DFT results

At the a mean-field microkinetic model on RPBE//rev-vdW-DF2 (worse than guessing on published processes) level, Mo thermal ALD on Mo(110) with Mo(C6H6)2 as the precursor and O3 as the co-reactant (doses: 10 Pa for 2 s then 100 Pa for 10 s, with 5 s purges) (remark: this model missed its lab check; the model has no sink for the precursor's carbon, so any that stays limits growth; saturation is unsure, as dense layers rebuild the surface; unlimited, CVD-like growth from an endless supply of gas, with solid Mo2C favoured; the precursor alone deposits more if its residues can form a compound) shows a net Mo growth per cycle at 300 °C of 38 atoms/nm² and a net Mo growth per cycle at 400 °C of 38 atoms/nm².